crystal, system, method, Si-O Wiberg bond order (bond to the leaving group), intrinsic atomic orbital charge on the central Si [e], intrinsic atomic orbital charge on the leaving O [e]
third transition state in the aqueous cleavage of the Si-O bond of Si(OH)F2-OSiH3 (a cluster model of SiO2) by water (helped by NH4⁺), "3 further explicit waters, etchant at 1 mol/L, associative path; at this point: H transfer", ωB97M-V/SMD//B3LYP-D4, 0.42, 1.97, -0.90